{"compound": "SiBC2", "space_group": "P-4m2", "method": "G0W0 from r²SCAN", "hot-electron inelastic mean free path at 5 eV calculated with G0W0 [nm]": 7.7, "G0W0 quasiparticle lifetime of holes 2 eV below the Fermi level [fs]": 2.7, "inelastic scattering length of holes at 2 eV in the G0W0 approximation [nm]": 2.1}